r2SCAN-L gives orthorhombic FeCo<sub>5</sub>Al<sub>6</sub> in Cmmm a N(E) within ~0.4 eV of E<sub>F</sub> of 0.343 states/eV per atom.